| formula | system | theory | remark | bonded Rh–H distance [Å] | shortest Rh-Rh bond distance [Å] | length of the longest rhodium–rhodium bond [Å] | Rh–C(ads) bond length [Å] |
|---|---|---|---|---|---|---|---|
| clean (111) surface of rhodium | surface Rh atom (bonded to H and 9 Rh, and to C of the adsorbate; 0.1 Å above the adsorbate-free surface's top heavy atom) beside the adsorbed product of the step NMe2* → MeN=CH2* + H* (earlier: NMe2 is adsorbed alone), surface concentration Γ = 1.01 nm⁻² | r2SCAN+rVV10 | the product may have lower forms | 1.79 | 2.69 | 2.78 | 2.06 |